Simulation summary

PBEsol+SOC predicts that UCuGa (P-62m) has a density of states within about 0.2 eV of the Fermi energy of 2.018 states/eV per atom, a maximum site-projected spin moment of 1.973 μB and a largest magnitude of the atomic orbital moment μ_L of 1.707 μB.

r²SCAN predicts that Mn4AuC2As (No. 187) (remark: doubtful) has a density of states within about 0.2 eV of the Fermi energy of 0.368 states/eV per atom.